Calculated properties

Compound & Space group & Case & Method & Calculated minimum direct band gap [eV] \\
\hline
ordered Mg$_{0.6}$Zn$_{0.4}$O & R$\bar{3}$m & 4 GPa & r2SCAN+rVV10 & 3.268 \\
AlNbO4 & Cmmm & +2% biaxial strain in the (001) plane, other dimensions held & HSE06@PBE & 3.370 \\